USb (Pm-3m): calculated and measured properties

Bulk modulus: calculated: rVV10 76.41 GPa; PET-OMat-S (machine-learned potential) 74.8 GPa; r2SCAN+rVV10 86.7 GPa; r²SCAN 82 GPa; PBEsol 93.86 GPa | expt.: 84 GPa (8-coordinate, high-pressure phase)